Computed values

ZrSi2 [Cmcm, #63], point defect Cl_i / LAK + defect scattering theory (remark: not checked against measurements; a host atom left its site as it relaxed; another form has nearly the same energy) / residual resistivity in the dilute limit (averaged over directions): 70.7 μΩ cm per at.%
amorphous In-Zn-O with In:Zn = 1:3, O atom (bonded to 1 In and 3 Zn; 2.72 Å from the defect) at an O vacancy (charge +2; the missing O was bonded to 1 In and 3 Zn; nearest metals Zn at 2.1 Å, In at 2.2 Å, Zn at 2.3 Å, Zn at 2.4 Å and In at 3.4 Å) / LAK on r²SCAN geometries (remark: such values missed their lab check; a learned potential made the glass; includes a lasting rearrangement of the glass) / quadrupole coupling C_Q of ¹⁷O: 3.40 MHz
electron-impact ion-pair formation from gas-phase CBrI2 giving CI2⁺ and Br⁻ / B2GP-PLYP-D3(BJ)//ωB97X-D3(BJ) (remark: not checked against measurements) / thermochemical threshold energy at 0 K: 7.28 eV
V_O with added H near the a-HfO2/a-InGaZnO4 interface, distance from interface 1 into the amorphous InGaZnO4: 2.4 Å / r2SCAN (remark: one site in one model; the passivant doesn't stay bonded at the defect; its depth differs with its charge; this method missed its lab check) / O-H bond length (charge state +3): 0.979 Å / harmonic O-H stretch wavenumber (charge state +3): 3513 cm-1 / anharmonic O-H stretch wavenumber (charge state +3): 3295 cm-1 / harmonic O-D stretch wavenumber (charge state +3): 2557 cm-1 / anharmonic O-D stretch wavenumber (charge state +3): 2442 cm-1
gaseous NbBr3⁻, quartet, anion of: niobium tribromide / B2GP-PLYP-D3(BJ)//ωB97X-D3(BJ) (remark: the doublet is spin-contaminated, so the true gap may differ much) / electronic energy of the doublet relative to the quartet: 0.54 eV
gaseous GeMe3(O2CH)⁺, doublet, cation of: (formato)trimethylgermane / ωB97X-D3(BJ) / shortest Ge-C distance (center to ligand): 1.913 Å / longest Ge-C distance (center to ligand): 2.480 Å / shortest Ge-O distance (center to ligand): 1.925 Å / longest Ge-O distance (center to ligand): 2.013 Å / smallest C-Ge-C angle: 92 degrees / largest C-Ge-C angle: 132 degrees
theta-Al2O3, point defect Mg_Al, most stable configuration of each charge state / HSE06 (remark: not checked against measurements) / relaxation volume (charge -1, Fermi level at the valence band top): 5.3 Å³ / relaxation volume (charge -1, Fermi level at the conduction band bottom): -1.9 Å³ / slope of the formation energy with tensile biaxial strain in the (001) plane (charge -1, Fermi level at the valence band top): -114 meV/% / slope of the formation energy with tensile strain under uniaxial stress along [100] (charge -1, Fermi level at the valence band top): -20 meV/%
Si(001) with an overlayer of SiO2 (model 2), interstitial H (charge -1; 2.5 Å into the Si from the interface; nearest its centre are H at 0.0 Å, Si at 1.6 Å and O at 2.3 Å) in a stack / PBEsol on HSE06 geometries (remark: atoms' shifts narrowly missed their lab check; one small model of the interface) / initial-state Si 2p binding-energy shift caused by the defect (one atom 3.9 Å from the defect's centre): -0.31 eV / initial-state Si 2p binding-energy shift caused by the defect (one atom 4.0 Å from the defect's centre, the lower in value of 2 sorts there): -0.47 eV / initial-state Si 2p binding-energy shift caused by the defect (one atom 4.0 Å from the defect's centre, the higher in value of 2 sorts there): -0.28 eV / initial-state O 1s binding-energy shift caused by the defect (one atom 4.0 Å from the defect's centre): -0.26 eV